Simulation summary

Within PET-OMat-S (machine-learned potential), MgNi2AuN (#123) is found to have a lowest optical phonon at the zone centre (negative if imaginary) of 96.74 cm⁻¹. Ba2SrWO6 (#225) was studied in PBEsol, where its volume equals 15.8 Å³ per atom. Within r2SCAN, Cu3Al (#25) is found to have an energy of formation of -0.16 eV per atom. In experiments on Cu3Al (phase not stated), the formation enthalpy is -16.8 kcal/mol (298 K). Within HSEsol, La2NiCu3 (#25) is found to have a theoretical band gap of 0.00 eV.